Computed values

Co2NiSi6 (space group I4/mmm), (101) surface, 14.8 Å film
functional: PBE
avg. NN distance rNN: 2.302 Å
film thickness measured between the outermost atomic centers: 13.93 Å
shortest interatomic distance: 2.254 Å

Sb2Te3, neutral Sb-on-Te antisite (3-fold site) in a sheet, 35 atoms/cell
functional: revPBE
remark: doubtful
work function Φ: 4.69 eV